DFT results

BiMnTiO₅ (space group Pbam, #55) | r²SCAN+U | average volume per atom 12.3 Å^3/atom
CuMgN (space group P6₃/mmc, #194) | HSE06 hybrid DFT | average volume per atom 14.0 Å^3/atom